Simulation summary

[r2SCAN] orthorhombic Au5GaAl (Imma): interband ε2 (3 eV) = 6.8, interband ε2 (5 eV) = 4.5
[r2SCAN] BaCu4TiO(PO4)4 (P4212): bulk modulus = 80 GPa
[r2SCAN] Ti3Pd4 (I4/mmm): nearest neighbours (Ti–Pd) = 2.60 Å
[r2SCAN+rVV10] monoclinic Na3InPa2Te6 (C2/m): nearest neighbours (Pa–Te) = 2.94 Å, nearest neighbours (Na–Te) = 3.17 Å, nearest neighbours (In–Te) = 3.28 Å